Computed values

We ran DFT-HSE06 on the orthorhombic MnRh3Sc2 (010) surface (#65) (6.6-Å-thick slab) and found that its calculated band-gap energy is 0.00 eV.
When a 2D sheet of triclinic Sb2SeTe2 (#2) (2 ML) is calculated with rVV10, the electron affinity (EA) is 4.79 eV.
When monoclinic Al2Pd5 (#15) is calculated with PET-MAD-S 1.6 (machine-learned potential) (remark: without LO-TO splitting), the highest optical phonon frequency at Γ is 305 cm^-1.
When ZrScCo4Al2 (P4/mmm) is calculated with HSE12s, the calculated band-gap energy is 0.00 eV.
When a neutral Y-on-Al antisite in YNb2Al4 (I4/mmm) (28-atom cell) is calculated with optB88-vdW (remark: doubtful: the average over energy may be far from the value at the Fermi level itself, and can even change the other way), the density of states within about 0.4 eV of the Fermi energy is 0.601 states/eV per atom.
When orthorhombic Al2AsIn2PSb2 (#35) is calculated with DFT-r2SCAN, the directionally averaged hole effective mass (harmonic mean) is 0.148 m₀, the Hill shear modulus is 31.82 GPa, the E_Hill is 80.98 GPa, the In2Al2PAs3–In2Al2PSb3 mixing energy (Cmm2 endmembers as reference) is 18.94 meV atom⁻¹, the polycrystalline Poisson's ratio ν (Hill average) is 0.273 and the Vickers hardness (empirical model) is 4.804 GPa.
When monoclinic Cu3InO6 (#12) is calculated with BLYP (remark: doubtful: the run may have ended in a false, metastable or unconverged electronic or spin state), the largest local magnetic moment (spin contribution) is 0.000 Bohr magnetons.
When a neutral Ag-on-Sr antisite (next to 3 Ag) in Sr7Pd2Ag2 (Imm2) (33-atom cell, from the pure elements) is calculated with DFT-r2SCAN, the ΔEf is 0.60 eV.
We ran optB86b-vdW on a sheet of BaSeS (Cmcm) (2 layers) and found that its IP is 4.70 eV.
When BaBF5 (Amm2) is calculated with DFT-HSE06 (remark: doubtful), the directionally averaged hole effective mass (harmonic mean) is 3.716 m₀.
When the orthorhombic AsCoMg (110) surface (#62) (8.4-Å-thick slab) is calculated with r²SCAN+rVV10 (remark: doubtful), the magnetic moment per atom is 0.27 Bohr magnetons per atom.
We ran DFT-r2SCAN on rhombohedral NiSiTa (#166) and found that its calculated band-gap energy is 0.00 eV.